ZrNi2Be3 (P6/mmm), wavelength: 539, thickness: 10 by r²SCAN+rVV10 → CIE 1976 colour parameter b* 6, chroma C* 6, flat-surface absorptance averaged over the solar spectrum 36 %, light transmittance τv of a layer of thickness 10 nm under daylight illumination 30 %, bandwidth of hyperbolic dispersion 0.00 eV, reflectance contrast between polarisations at 539 nm 8 points